Cd3In2GaP3Se3 (Cm), at 2 GPa
functional: DFT-HSE06
largest Cd–ligand distance in the first coordination shell: 2.640 angstrom
dilatation ΔV/V: -3.008 %